Calculated properties

According to RPBE//rev-vdW-DF2, the reaction SiBrN(CH3)2* → SiN(CH3)2* + Br* on Si-terminated hexagonal MoSi2(10-11) has an energy barrier for the surface reaction from the adsorbed initial state of 0.37 eV.

At the PBEsol (partly with r2SCAN force constants) + T-matrix and Boltzmann transport level, interstitial As in cubic BN in F4̄3m, cubic (q = +3, without phonon-carrier scattering) (remark: the same calculation in r2SCAN missed its lab check on dopants that give free carriers; the defect's scattering is probably a little low) shows a defect concentration for a 10% reduction in lattice thermal conductivity at room temperature of 1.4e+18 cm^-3 and a defect concentration for a 50% reduction in lattice thermal conductivity at room temperature of 2.3e+19 cm^-3.

According to r2SCAN on PBEsol geometries, the 1/2⟨110⟩ 60° dislocation in Au in Fm-3m (Burgers vector 1/2⟨110⟩, line along ⟨110⟩, glide plane (111), dipole array with cores 22 Å apart) (remark: not checked against measurements) has a total dislocation energy per unit length, core plus elastic of 0.257 eV/Å.

At the HSE06 on r2SCAN+rVV10 geometries level, polar orthorhombic (Pca21) Hf0.5Zr0.5O2 with Lu on 6.25% of the cation sites and Ta on 6.25% of the cation sites (stress-free, one quasi-random Hf14Zr14Lu2Ta2O64 cell, uniform polarization reversal through the tetragonal structure) (remark: not checked against measurements) shows a barrier height for polarization switching of 54.8 meV per formula unit.

At the r2SCAN+rVV10 level, the reaction Hf(NMe2)4 → Hf(NMe2)3* + NMe2* (Hf(NMe2)4 = tetrakis(dimethylamido)hafnium) at a full inhibitor layer of butyl(dimethylamino)dimethylsilane (bound by SiMe2(nBu)(NMe2) → SiC8H20N* + ½ H2; 1.3 per nm²) on bare Cu(111) (1.48 nm² cell) (remark: an unconfirmed saddle; the inhibitors move aside, over an unknown barrier) shows a Hf–N distance between the reacting atoms in the transition state of 2.89 Å, a Hf–Cu distance between the reacting atoms in the transition state of 2.87 Å and a N–Cu distance between the reacting atoms in the transition state of 2.04 Å.

According to PBEsol + transition-state theory with r2SCAN vibrations, the Ni vacancy on Al/Ni-terminated D513 Ni2Al3(01-11) (lowest-energy termination, no surface reconstruction) (remark: the same calculation in r2SCAN missed its lab check on pure metals' adatoms; this ideal face wouldn't be stable in equilibrium) has a log10[Dd (cm²/s)] along [100] at T = 300 °C of -18.5.

According to r2SCAN-D4//ωB97X-D3(BJ), the gas-phase DEA reaction MoCl₂(CO)₂ + e⁻ → MoCl(CO)₂ + Cl⁻ (remark: not checked against measurements; a ground state's spin is unsure) has a minimum energy thermochemically required for the reaction at 0 K of 0.63 eV.

At the HISS level, a Ga dangling bond (backed by two As and one O) near the interface of Al2O3 on Ga-terminated GaAs(001) (0.7 Å into the GaAs from interface 1, the upper cation-terminated (001) face of GaAs against Al2O3) (remark: one site in one model; the same calculation in HSE06 failed its lab check on Si and SiC) shows an effective correlation energy U_eff at charge state 0 of -0.14 eV.

At the r²SCAN level, oxygen vacancy near the a-Al₂O₃/a-InGaZnO₄ interface (5.1 Å into the amorphous Al2O3 from interface 2, total charge 0, reaction: the O vacancy + H2 → 2 H on its cations) (remark: one path at one site in one model; only H's modes are counted; not checked against measurements) shows a zero-point energy correction to the forward activation energy, with hydrogen of -0.066 eV, a zero-point energy correction to the forward activation energy, with deuterium of -0.046 eV, a zero-point correction to the reverse barrier with hydrogen of -0.083 eV, a zero-point energy correction to the reverse barrier for deuterium of -0.059 eV, a zero-point vibrational energy (ZPVE) correction to the energy of reaction, with H of 0.018 eV and a reaction ZPE change, products minus reactants, with D of 0.013 eV.

According to RPBE//rev-vdW-DF2, RuCp2 adsorbed on Ru(0001) precovered with 10.1 O per nm² (surface cell area 1.59 nm²) (remark: the same calculation in rev-vdW-DF2 missed its lab check on clean surfaces; includes a transfer of charge that depends on the cell, and is probably overstated; it binds differently on the clean surface) has a ΔE_ads relative to the clean surface (positive = weaker adsorption) of -0.57 eV.

According to r²SCAN, Ag on Si's site in TaSi2 in P6222 (rich limits set by the pure elements or spontaneous vacancies, ignoring other compounds) (remark: not checked against measurements) has an Ag impurity formation energy in the Ta-rich limit, referenced to bulk Ag of 1.33 eV and an Ag impurity formation energy in the Si-rich limit, referenced to bulk Ag of 2.02 eV.

According to rev-vdW-DF2//r2SCAN+rVV10, the reaction Mg(PEt3)* + 2 Cl* → Mg vacancy + MgCl2(PEt3)(g) at a top Mg atom (originally bonded to 5 Cl) on MgCl₂ (101̄4) (1.56 nm² surface cell) (remark: not checked against measurements) has a desorption energy of the etching product of 3.08 eV.